r2SCAN molecular dynamics predicts that the recoil ejection of MoCl2 from the surface of initially bare Mo(110), then modified (added Cl: 4.8 per nm²) (kick along the outward normal to the group MoCl2 as a whole with ligands that it shared with its neighbours, which has 10 Mo-Mo and 4 Cl-Mo bonds to the surface and whose Mo lies 1.82 Å below the highest atom, 0.84 nm² cell at 0 K, one trajectory after a recoil of 9.885 eV) has a kinetic energy of the MoCl2 along the normal (at 197.96 fs) of 0.61 eV and a kinetic energy of the MoCl2 along the normal (at 264.94 fs) of 0.40 eV.